Simulation summary

At the HSE06 level, orthorhombic Na2SiSe3 in Cmc2_1, orthorhombic (ε_biax = -0.5% in the (001) plane) shows a calculated band gap of 3.2 eV.
At the r2SCAN level, tetragonal V3Fe4 in I4/mmm, tetragonal (ε_biax = -1% in the (001) plane) (remark: doubtful) shows a net magnetic moment of 0.9 μB per atom.
According to PBEsol, orthorhombic LaIrPb2 in Cmcm, orthorhombic has a formation energy of -0.3 eV per atom.
According to r2SCAN, orthorhombic MoWCo4Ni2 in Cmmm, orthorhombic (ε_biax = +2.4% in the (010) plane) has a longest distance from Mo to its first shell of neighbours of 2.613 Å and a strain normal to the (010) plane of -2.839 %.
At the r2SCAN level, tetragonal MnCo2Ni in I-4m2, tetragonal (remark: doubtful) shows a volume of 12 Å³ per atom.
At the r2SCAN level, CoAg3C6N6 in P-31m (remark: doubtful: two programs disagree under PBEsol) shows a volume of 18 Å³ per atom.
At the optB88-vdW level, La2IrRu2Ni in C2/m shows a density of states within about 0.2 eV of the Fermi level of 0.867 states/eV per atom.
According to PBEsol, LiZr3O6 in Cm has a density of states within about 0.2 eV of the Fermi level of 0.397 states/eV per atom.
At the r2SCAN level, tetragonal LaFeGa3 in I4mm, tetragonal shows a calculated band gap of 0.0 eV.
At the PBEsol level, TaCoNi2 in Pmmn shows a volume of 12 Å³ per atom.
At the evGW0@r2SCAN level, Al2PAs in R3m shows a calculated smallest direct gap of 3.165 eV.
At the vdW-DF2 level, trigonal Hf3Ti2Se7Te3 in P3m1, trigonal shows a density of states within about 0.4 eV of the Fermi level of 0.356 states/eV per atom.
According to MS1, monoclinic Hf2Ti2SnS10 in C2/m, monoclinic has a calculated band gap of 0.8 eV.
At the PET-OMat-S (machine-learned potential) level, hexagonal CaCdPH in P6_3mc, hexagonal (ε_biax = +1% in the (0001) plane) shows a volume of 20 Å³ per atom.
At the r2SCAN level, tetragonal Pd2CuIn in P4/mmm, tetragonal (ε_biax = +1% in the (110) plane) shows a density of states within about 0.2 eV of the Fermi level of 0.213 states/eV per atom, an energy relative to the unstrained cell of 2.250 meV/atom and a mean in-plane stress, positive in tension of 2.382 GPa.
According to HSEsol, orthorhombic La2BiTe in Fddd, orthorhombic has a calculated band gap of 0.0 eV.